monoclinic Zn3Cd2Mg3O8 in Pm, Li_Zn (site 3 of 3), 1-in-6 replacement
functional: LDA
remark: doubtful: it includes the strain energy of another functional's geometry
substitution energy E_sub: 1.17 eV

Hf2Ti2SnS10, Te substituting for S (next to 1 Sn and 2 Ti) in a sheet, 1 in 30
functional: WC
remark: doubtful: it includes the strain energy of another functional's geometry
substitution energy E_sub: 0.93 eV